Calculated properties

bare cubic TaN(100), distorted, surface Ta atom (bonded to 5 N, and to O of the adsorbate; 0.6 Å below the adsorbate-free surface's top heavy atom) beside intact adsorbed MeOH, coverage 0.65 per nm² by r2SCAN+rVV10 (remark: the thin slab distorts; the surface is metastable, as it has a lower form) => min. Ta-N bond distance 2.21 Å, longest Ta-N bond distance 2.29 Å, length of the Ta-O bond to the adsorbed species 2.23 Å